According to rev-vdW-DF2, CH3 adsorbed on Al-terminated RuAl(100) precovered with 3.1 (Cp) per nm² (1.61 nm² cell) has a closest C(ads)–Al(surf) contact of 2.03 angstrom and a C–H bond length in the adsorbate of 1.10 angstrom. At the rev-vdW-DF2 level, CH2 adsorbed on Al-terminated D023-ZrAl3(110) shows a closest C(ads)–Al(surf) contact of 1.99 angstrom and a C–H bond length in the adsorbate of 1.10 angstrom.